Computed values

BiNiIO6 [P312], temperature: 300
functional: Boltzmann equation in r2SCAN+U
mean width of the phonons, as a share of their frequency, in r2SCAN+U at 300 K: 1.4 %
share of the lattice thermal conductivity that is tunnelling between modes at 300 K by the Boltzmann equation in r2SCAN+U: 3.70 %

LaMoO3 [Pnma], temperature: 300
functional: Boltzmann equation in r2SCAN+U
mean width of the phonons, as a share of their frequency, in r2SCAN+U at 300 K: 2.2 %
share of the lattice thermal conductivity that is tunnelling between modes at 300 K by the Boltzmann equation in r2SCAN+U: 7.19 %

MnZrO3 [R-3], temperature: 300
functional: Boltzmann equation in r2SCAN+U
mean width of the phonons, as a share of their frequency, in r2SCAN+U at 300 K: 2.7 %
share of the lattice thermal conductivity that is tunnelling between modes at 300 K by the Boltzmann equation in r2SCAN+U: 6.17 %

SrCu3O4 [Pm-3n]
functional: Boltzmann equation in r2SCAN+U
mean width of the phonons, as a share of their frequency, in r2SCAN+U at 300 K: 1.7 %

FeVO4·H2O [P-1]
functional: Boltzmann equation in r2SCAN+U
mean width of the phonons, as a share of their frequency, in r2SCAN+U at 300 K: 35.6 %

Mg2MnF6 [P42/mnm], temperature: 300
functional: Boltzmann equation in r2SCAN+U
mean width of the phonons, as a share of their frequency, in r2SCAN+U at 300 K: 1.8 %
share of the lattice thermal conductivity that is tunnelling between modes at 300 K by the Boltzmann equation in r2SCAN+U: 7.67 %

Cu(BrO3)2 [P21]
functional: Boltzmann equation in r2SCAN+U
mean width of the phonons, as a share of their frequency, in r2SCAN+U at 300 K: 8.9 %

Lu3CuO6 [P-1]
functional: Boltzmann equation in r2SCAN+U
mean width of the phonons, as a share of their frequency, in r2SCAN+U at 300 K: 2.7 %
mean lattice thermal conductivity at 300 K by the Boltzmann equation in r2SCAN+U: 7.66 W/(m K)

Ca4Cu2O7 [P21/c]
functional: Boltzmann equation in r2SCAN+U
mean width of the phonons, as a share of their frequency, in r2SCAN+U at 300 K: 12.9 %

ZnCoFe4O8 [F-43m]
functional: Boltzmann equation in r2SCAN+U
mean width of the phonons, as a share of their frequency, in r2SCAN+U at 300 K: 1.7 %

BaCu3O4 [Cmmm]
functional: Boltzmann equation in r2SCAN+U
mean width of the phonons, as a share of their frequency, in r2SCAN+U at 300 K: 2.6 %

α-NaVO2, temperature: 300
functional: Boltzmann equation in r2SCAN+U
mean width of the phonons, as a share of their frequency, in r2SCAN+U at 300 K: 2.0 %
share of the lattice thermal conductivity that is tunnelling between modes at 300 K by the Boltzmann equation in r2SCAN+U: 2.27 %

NiAsO3 [P21/c], temperature: 300
functional: Boltzmann equation in r2SCAN+U
mean width of the phonons, as a share of their frequency, in r2SCAN+U at 300 K: 5.9 %

Mg2VO3 [Immm], temperature: 300
functional: Boltzmann equation in r2SCAN+U
mean width of the phonons, as a share of their frequency, in r2SCAN+U at 300 K: 0.6 %
share of the lattice thermal conductivity that is tunnelling between modes in r2SCAN+U at 300 K: 0.80 %

In3VO6 [Ia-3], temperature: 300
functional: Boltzmann equation in r2SCAN+U
mean width of the phonons, as a share of their frequency, in r2SCAN+U at 300 K: 4.9 %
share of the lattice thermal conductivity that is tunnelling between modes at 300 K by the Boltzmann equation in r2SCAN+U: 43.31 %

Mg4VO5 [I4/m]
functional: Boltzmann equation in r2SCAN+U
mean width of the phonons, as a share of their frequency, in r2SCAN+U at 300 K: 0.7 %